| Compound | Symmetry | Case | Method | Remark | Largest on-site spin moment [Bohr magnetons] |
|---|---|---|---|---|---|
| VLiSi₂O₆ clinopyroxene (110) | C2/c | d_slab = 12.5 Å | HISS | - | 1.623 |
| MnZnAc₂O₆ | C2/m | - | optPBE-vdW | - | 2.672 |
| Ra₂TeF₂ | I4/mmm | Sb_Te defect, site fraction 1/5 | DFT-r2SCAN | doubtful | 0.590 |
| MnCoGe | Pnma | (010) surface, 5.6 Å film | DFT-r2SCAN | - | 3.968 |